| compound | functional | remark | result |
|---|---|---|---|
| AlP0.375Sb0.625/GaP0.3125Sb0.6875 on InP(110) | HSE06+SOC | - | electron barrier from the first layer into the second 0.020 eV |
| interface of In0.25Al0.4375Ga0.3125N with In0.1875Al0.1875Ga0.625N grown on GaN(0001) | HSE06+SOC | the electron barrier from the first layer into the second missed its lab check | electron barrier from the first layer into the second -0.025 eV; theoretical first layer's gap 3.058 eV |
| interface of In0.25Al0.75As0.375P0.625 with Ga0.3125Al0.6875As grown on GaAs(001) | HSE06+SOC | - | electron barrier from the first layer into the second 0.185 eV |
| interface of Al0.75In0.25N with GaN grown on GaN(10−10) | HSE06+SOC | - | electron barrier from the first layer into the second 0.012 eV; theoretical first layer's gap 3.526 eV |
| interface of CdSe with In0.75Ga0.25P0.375Sb0.625 grown on GaSb(110) | HSE06+SOC | this method failed a lab check: barrier for electrons | electron barrier from the first layer into the second 0.312 eV |
| interface of GaAs0.125P0.4375Sb0.4375 with GaSb0.25P0.75 grown on Al0.3125Ga0.6875As(001) | HSE06+SOC | the electron barrier from the first layer into the second and hole barrier from the first layer into the second missed their lab checks | electron barrier from the first layer into the second -0.025 eV |
| interface of Al0.5625In0.4375P with In0.25Ga0.75As0.4375P0.5625 grown on GaAs(001) | HSE06+SOC | - | electron barrier from the first layer into the second -0.089 eV |
| interface of GaSb0.4375As0.5625 with Al0.4375Ga0.5625P0.5625Sb0.4375 grown on InP(001) | HSE06+SOC | the electron barrier from the first layer into the second and hole barrier from the first layer into the second missed their lab checks | electron barrier from the first layer into the second 0.321 eV |
| interface of AlSb0.3125As0.6875 with GaSb0.6875P0.3125 grown on AlAs0.5625Sb0.4375(001) | HSE06+SOC | - | electron barrier from the first layer into the second -0.005 eV; theoretical second layer's gap 0.928 eV |
| interface of Ge0.90625Si0.09375 with Al0.5625In0.4375P grown on Ge(110) | HSE06+SOC | this method failed a lab check: barrier for electrons | electron barrier from the first layer into the second 0.156 eV |
| interface of In0.25Al0.6875Ga0.0625N with Ga0.875Al0.125N grown on GaN(0001) | HSE06+SOC | the electron barrier from the first layer into the second missed its lab check | electron barrier from the first layer into the second 0.189 eV |
| In0.4375Al0.5625P/Al0.1875Ga0.8125As on GaAs(001) | HSE06+SOC | - | electron barrier from the first layer into the second -0.023 eV |